Simulation summary

## Lu6IrO12 (#148)
mBEEF results
remark: doubtful: it includes the strain energy of another functional's geometry
enthalpy of formation: -3.19 eV/atom

## NpSi (#63), (001) face, thickness t = 17.0 Å
PBEsol+SOC results
remark: doubtful: it includes the strain energy of another functional's geometry
surface energy γ: 1.77 J m⁻²

## Hf5Mn4Ga (#123), (110) face, thickness t = 6.7 Å
BLYP results
remark: doubtful: it includes the strain energy of another functional's geometry
surface energy γ: 1.52 J m⁻²

## TaPdCu4 (#216), tungsten on the tantalum site (W_Ta), 1 of 4 replaced
r2SCAN results
remark: doubtful: the average over energy may be far from the value at the Fermi level itself, and can even change the other way
DOS within ~0.4 eV of EF: 0.471 states/eV per atom

## C40 CrSi2 (P6222), Y substituting for Cr, 11.1% Y
PBE0 results
remark: doubtful
calculated occupied-unoccupied gap: 0.000 eV
total magnetization of the cell: 0.500 μ_B
largest local magnetic moment (spin contribution): 1.448 μ_B

## MgSc3Au2 (P4/mmm)
PBEsol results
elastic constant C33: 76.55 GPa
elastic constant C44: 51.25 GPa
νH: 0.306
polycrystalline longitudinal elastic wave velocity vl: 3.989 km s⁻¹
transverse sound velocity vt of the polycrystalline aggregate: 2.109 km s⁻¹
Debye temperature from elastic constants: 258.4 K

## LaIr4B4 (#86), (001) face, thickness t = 7.9 Å
PBEsol results
DOS within ~0.2 eV of EF: 0.426 states/eV per atom

## Au3Cu (#59), mercury on the gold site (Hg_Au) (site 2 of 2), 1 of 24 replaced
PBEsol+D3 results
DOS within ~0.4 eV of EF: 0.269 states/eV per atom